Simulation summary

According to ωB97M-V//ωB97X-D3(BJ), gaseous SiOBr (name: bromooxosilicon) has a Si 3s character of the vertically ionized orbital of 32 %, a Br 4p character of the vertically ionized orbital of 24 %, an O 2p character of the vertically ionized orbital of 23 %, a Si 3p character of the vertically ionized orbital of 17 %, a hole-orbital weight outside the occupied free-atom shells (vertical ionization) of 5 % and an rms radius of the hole orbital for vertical ionization of 1.8 Å.

According to ωB97M-V//ωB97X-D3(BJ), gaseous Si(OMe)(OEt) (name: ethoxo(methoxo)silicon) has a Si 3s character of the vertically ionized orbital of 40 %, a Si 3p character of the vertically ionized orbital of 28 %, an O 2p character of the vertically ionized orbital of 22 %, a C 2p character of the vertically ionized orbital of 4 % and an rms radius of the hole orbital for vertical ionization of 1.6 Å.

At the ωB97M-V//ωB97X-D3(BJ) level, gaseous SiF2(OMe) (name: difluoro(methoxo)silicon) shows a Si 3s character of the vertically ionized orbital of 35 %, a Si 3p character of the vertically ionized orbital of 28 %, an O 2p character of the vertically ionized orbital of 14 %, a F 2p character of the vertically ionized orbital of 13 %, a hole-orbital weight outside the occupied free-atom shells (vertical ionization) of 7 % and an rms radius of the hole orbital for vertical ionization of 1.5 Å.

At the ωB97M-V//ωB97X-D3(BJ) level, gaseous SiCl(NH2) (name: amidochlorosilicon) shows a Si 3s character of the vertically ionized orbital of 38 %, a Si 3p character of the vertically ionized orbital of 29 %, a Cl 3p character of the vertically ionized orbital of 21 %, a N 2p character of the vertically ionized orbital of 4 % and an rms radius of the hole orbital for vertical ionization of 1.7 Å.

According to ωB97M-V//ωB97X-D3(BJ), gaseous SiCl(OSiH3) (name: chloro(siloxo)silicon) has a Si 3s character of the vertically ionized orbital of 38 %, a Si 3p character of the vertically ionized orbital of 29 %, a Cl 3p character of the vertically ionized orbital of 24 %, an O 2p character of the vertically ionized orbital of 5 % and an rms radius of the hole orbital for vertical ionization of 1.8 Å.

According to ωB97M-V//ωB97X-D3(BJ), gaseous SiF2(NH3) (name: amminedifluorosilicon) has a Si 3s character of the vertically ionized orbital of 45 %, a Si 3p character of the vertically ionized orbital of 28 %, a F 2p character of the vertically ionized orbital of 15 %, a N 2p character of the vertically ionized orbital of 6 % and an rms radius of the hole orbital for vertical ionization of 1.6 Å.

At the ωB97M-V//ωB97X-D3(BJ) level, gaseous SiF2(NCO) (name: difluoro(isocyanato)silicon) shows a Si 3s character of the vertically ionized orbital of 34 %, a Si 3p character of the vertically ionized orbital of 31 %, a F 2p character of the vertically ionized orbital of 13 %, a N 2p character of the vertically ionized orbital of 9 %, an O 2p character of the vertically ionized orbital of 4 % and a hole-orbital weight outside the occupied free-atom shells (vertical ionization) of 6 %.